ZnInGaSe2S2 [C2], at 600 K
functional: r²SCAN
median free path (heat carriers): 56 nm
median speed (heat carriers): 2.2 km/s
median lifetime (heat carriers): 21 ps

GaCrGeO6 [P42nm, No. 102], at 600 kelvin
functional: r2SCAN+U
median free path (heat carriers): 11 nm
median speed (heat carriers): 4.3 km/s
median lifetime (heat carriers): 2.0 ps

zinc-blende GaP [F-43m], at 300 K
functional: r²SCAN
median free path (heat carriers): 730 nm
median speed (heat carriers): 3.2 km/s
median lifetime (heat carriers): 190 ps

La2ScVS6 [P21/c], at 600 K
functional: r²SCAN
median free path (heat carriers): 14 nm
median speed (heat carriers): 2.4 km/s
median lifetime (heat carriers): 5.5 ps

Sr3SiO [Pnma], at 600 K
functional: r2SCAN+rVV10
median free path (heat carriers): 3.1 nm
median speed (heat carriers): 2.1 km/s
median lifetime (heat carriers): 1.8 ps

Cu3MnSe2S2 [C2, No. 5], at 300 kelvin
functional: r²SCAN
median free path (heat carriers): 55 nm
median speed (heat carriers): 2.0 km/s
median lifetime (heat carriers): 25 ps

CsSb(PO4)2 [P-3], at 600 K
functional: r²SCAN
median free path (heat carriers): 3.3 nm
median speed (heat carriers): 2.4 km/s
median lifetime (heat carriers): 1.7 ps

CdGaAsS [R3m], at 600 K
functional: r²SCAN
median free path (heat carriers): 45 nm
median speed (heat carriers): 2.3 km/s
median lifetime (heat carriers): 23 ps